Calculated properties

Compound  Space group  Method  Energy of mixing ΔE<sub>mix</sub> (reference states: SnGe<sub>2</sub>Se<sub>6</sub> and SnSi<sub>2</sub>Se<sub>6</sub>, both in space group C2/c) [meV/atom]
SnSiGeSe<sub>6</sub>  No. 5  PBEsol  -1.062
Sn<sub>2</sub>SiGe<sub>3</sub>Se<sub>12</sub>  No. 1  PBEsol  -0.449